cubic Cu3Ga7 in Im-3m
functional: r2SCAN meta-GGA
mean Bader charge (Cu): -0.42 e
mean Bader charge (Ga): 0.18 e

La2NiPdGe4 in Amm2
functional: r2SCAN meta-GGA
volume: 20.2 Å³/atom